First-principles data

Crystal & Symmetry & Case & Method & Remark & Result \\
\hline
orthorhombic Zr$_3$GeO$_8$ & Pmmm & - & DFT (PBEsol) & - & hole eff. mass (directional harmonic avg.) 2.070 m_0 \\
trigonal SnO$_2$ & P3$_1$21 & +1% biaxial strain in the (10-10) plane & DFT (PBE) & doubtful & hole eff. mass (directional harmonic avg.) 4.376 m_0 \\
double perovskite Na$_2$LiAlH$_6$ & - & +2% uniaxial strain along [110], other dimensions held & r2SCAN meta-GGA & doubtful & hole eff. mass (directional harmonic avg.) 0.651 m_0 \\
rhombohedral Ge$_5$Si$_3$ & R3m & +0.75% uniaxial strain along [0001] & DFT-LDA & - & hole eff. mass (directional harmonic avg.) 0.106 m_0; strain energy 0.604 meV per atom; uniaxial stress σ (positive in tension) 1.176 GPa \\
monoclinic HfSSe & C2/m & +3.6% shear strain between [010] and [100] & PBE+D3(BJ) & - & hole eff. mass (directional harmonic avg.) 0.275 m_0; strain energy 1.642 meV per atom; tangential stress 0.648 GPa \\
rhombohedral In$_3$AlP$_2$As$_2$ & R3m & -0.75% uniaxial strain along [1-100] & DFT (PBE) & - & hole eff. mass (directional harmonic avg.) 0.083 m_0; strain energy 0.399 meV per atom; uniaxial stress σ (positive in tension) -0.630 GPa \\
willemite-II Si$_3$N$_4$ & - & +3% uniaxial strain along [001] & GFN1-xTB (tight binding) & doubtful & hole eff. mass (directional harmonic avg.) 2.443 m_0 \\
MgInAlO4 & R3m & -1.2% uniaxial strain along [0001] & DFT (PBEsol) & - & hole eff. mass (directional harmonic avg.) 2.671 m_0; strain energy 1.094 meV per atom; uniaxial stress σ (positive in tension) -2.425 GPa \\